Formula  Method  Remark  Calculated Tauc gap [eV]
glassy Te43Ge40As10S7  r2SCAN with HSE06's shift  a learned potential made the glass; this method failed a lab check: Tauc gap, between like materials  0.566